r2SCAN meta-GGA gives Si-site P at the junction of amorphous Ti0.62(Si,Ge)0.38 with Si0.5Ge0.5 (sample no. 2, layer 2, site no. 1, local environment: 2 Ge, 2 Si) a change in volume relative to the undoped structure of 1.70 Å3, a residual energy (dopant removed) of 0.0027 eV and a magnitude of the residual volume change ΔV_res after dopant removal of 0.068 Å3.
r2SCAN meta-GGA gives the S-doped a-Ti0.50(Si,Ge)0.50/Si0.5Ge0.5 contact (sample 4, dopant on Ge site 9 of the film, next to 5 Ti, 1 Ge and 2 Si) a change in volume relative to the undoped structure of -2.52 Å3, a residual energy (dopant removed) of -0.0011 eV and a magnitude of the residual volume change ΔV_res after dopant removal of 1.0 Å3.
r2SCAN meta-GGA predicts that the B-on-Ge substitutional defect with 1 Ti and 4 Ge neighbours in the amorphous Ti0.33(Si,Ge)0.67 overlayer on Si0.5Ge0.5 (contact sample 2, site 1) has a change in volume relative to the undoped structure of -9.99 Å3, a residual energy (dopant removed) of -0.00038 eV and a magnitude of the residual volume change ΔV_res after dopant removal of 0.10 Å3.
r2SCAN meta-GGA gives As_Si in the film at the a-Ti0.50Si0.50/Si interface (wide sample 7, site 23, coordination: 7 Ti, 2 Si) a change in volume relative to the undoped structure of 3.38 Å3, a residual energy (dopant removed) of 0.0016 eV and a magnitude of the residual volume change ΔV_res after dopant removal of 0.049 Å3.
r2SCAN meta-GGA gives the C-doped a-Ti0.33(Si,Ge)0.67/Si0.5Ge0.5 contact (sample 1, dopant on Ge site 3 in plane 2, with 1 Ge and 3 Si neighbors) a change in volume relative to the undoped structure of -17.4 Å3, a residual energy (dopant removed) of 0.00079 eV and a magnitude of the residual volume change ΔV_res after dopant removal of 0.17 Å3.
r2SCAN meta-GGA gives the Ga-doped a-Ti0.33(Si,Ge)0.67/Si0.5Ge0.5 contact (sample 2, dopant on Ge site 3 in plane 2, with 2 Ge and 2 Si neighbors) a change in volume relative to the undoped structure of -3.62 Å3, a residual energy (dopant removed) of -0.0014 eV and a magnitude of the residual volume change ΔV_res after dopant removal of 0.16 Å3.
r2SCAN meta-GGA predicts that the boron impurity occupying silicon site 2 in plane 3, surrounded by 4 Si, at an amorphous Hf0.50Si0.50 contact on silicon (sample 1) has a change in volume relative to the undoped structure of -11.3 Å3, a residual energy (dopant removed) of 0.0012 eV and a magnitude of the residual volume change ΔV_res after dopant removal of 0.21 Å3.
r2SCAN meta-GGA gives B for Si in plane 4 (site 2, with 4 Si as neighbours) at a contact of amorphous Ti0.50Si0.50 on Si, sample 5 a change in volume relative to the undoped structure of -11.0 Å3, a residual energy (dopant removed) of 0.00083 eV and a magnitude of the residual volume change ΔV_res after dopant removal of 0.12 Å3.
r2SCAN meta-GGA gives Al for Si in plane 4 (site 1, with 4 Si as neighbours) at a contact of amorphous Ti0.50Si0.50 on Si, sample 14 a change in volume relative to the undoped structure of -0.632 Å3, a residual energy (dopant removed) of 0.00055 eV and a magnitude of the residual volume change ΔV_res after dopant removal of 0.34 Å3.
r2SCAN meta-GGA predicts that the Se_Si defect with 3 Ge and 1 Si in its coordination shell at site 2 in plane 3 of the Si0.5Ge0.5/a-Ti0.50(Si,Ge)0.50 junction (wide sample 3) has a change in volume relative to the undoped structure of 4.96 Å3, a residual energy (dopant removed) of 0.0016 eV and a magnitude of the residual volume change ΔV_res after dopant removal of 0.086 Å3.
r2SCAN meta-GGA gives Al for Si in plane 2 (site 1, with 2 Ge and 2 Si as neighbours) at a contact of amorphous Ti0.50(Si,Ge)0.50 on Si0.5Ge0.5, wide sample 7 a change in volume relative to the undoped structure of 0.258 Å3, a residual energy (dopant removed) of 0.0014 eV and a magnitude of the residual volume change ΔV_res after dopant removal of 0.28 Å3.
r2SCAN meta-GGA gives the tin impurity occupying silicon site 3 in plane 4, surrounded by 4 Si, at an amorphous Mo0.33Si0.67 contact on silicon (sample 2) a change in volume relative to the undoped structure of 7.69 Å3, a residual energy (dopant removed) of 6e-05 eV and a magnitude of the residual volume change ΔV_res after dopant removal of 0.16 Å3.